Calculated properties

NiAl (space group No. 221), V_Ni–H complex by r2SCAN+rVV10 on rescaled r2SCAN geometries (remark: not checked against measurements) -> common logarithm of the vacancy content per matrix atom that puts half of the H in H–vacancy complexes at 100 °C -5.8, common logarithm of the vacancy content per matrix atom that puts half of the H in H–vacancy complexes at 400 °C -3.4, common logarithm of the vacancy content per matrix atom that puts half of the H in H–vacancy complexes at 800 °C -2.4
ZrB2 (space group P6/mmm), H trapped at a vacancy of Zr by r2SCAN+rVV10 on rescaled r2SCAN geometries (remark: not checked against measurements) -> common logarithm of the vacancy content per matrix atom that puts half of the H in H–vacancy complexes at 100 °C -17.5, common logarithm of the vacancy content per matrix atom that puts half of the H in H–vacancy complexes at 400 °C -10.2, common logarithm of the vacancy content per matrix atom that puts half of the H in H–vacancy complexes at 800 °C -6.8